First-principles data

* single Ga atom adsorbed on monolayer 1T-ZrS$_2$: r2SCAN+rVV10 (remark: may depend on the cell and k-mesh) distance to the nearest S atom (at the easiest hop's saddle) 2.60 Å, height above the clean surface's outermost atom (at the easiest hop's saddle) 1.83 Å, Bader charge (at the easiest hop's saddle) 0.69 e, magnitude of its Hirshfeld spin moment (at the easiest hop's saddle) 0.00 μB